Calculated properties

crystal  space group  functional  wavenumber ν̃ of the most intense IR line [cm^-1]  intensity of the strongest IR band [km/mol]  ΣI_IR [km/mol]  highest polar LO phonon frequency [cm^-1]
rhombohedral CBBF  R32, #155  DFT-r2SCAN  738  2066  5665  1380
Mg6CoO8  Fm-3m  r2SCAN+U and HSE06  452  3539  8036  700
triclinic Eu₂(C₂O₄)(HPO₃)₂·4H₂O  P1̄, #2  r2SCAN and HSE06  3347  3680  24744  3679
rhombohedral Cs₂LiInCl₆  R3̄m, #166  r2SCAN+rVV10 and r2SCAN  253  428  1791  314
orthorhombic Ni₂(O₃)(SO₄)  Pmn2₁, #31  r2SCAN+U and HSE06  1131  1106  5030  1224
monoclinic TiSnO₄  Cm, #8  DFT-r2SCAN  357  1063  8445  811
Ca(SCN)2  C2/c  DFT-r2SCAN  2088  1578  3551  2126
rhombohedral chromium carbodiimide  R3̄c, #167  r2SCAN and HSE06  2063  14925  20549  2226
Ba5Bi3F  I4/mcm  r2SCAN+rVV10 and r2SCAN  209  557  2118  249
tetragonal Tl₄CdI₆  P4/mnc, #128  r2SCAN+rVV10 and r2SCAN  42  197  958  160
tetragonal Cu₂InAlTe₄  I4̄, #82  r2SCAN+rVV10 and r2SCAN  304  500  1148  313
chalcanthite (CuSO₄·5H₂O)  -  r2SCAN+rVV10 and HSE06  3315  3594  23108  3606
tetragonal RbBa₄Sb₃O  I4/mcm, #140  r2SCAN+rVV10 and r2SCAN  268  1142  2971  325
NiCN2  P63/mmc  r2SCAN and HSE06  2029  5498  6468  2218
tetragonal CaCuRhF₆  P4₂nm, #102  DFT-r2SCAN  450  923  2664  521
hexagonal Sm₃AgSiS₇  P6₃, #173  DFT-r2SCAN  494  1003  5277  569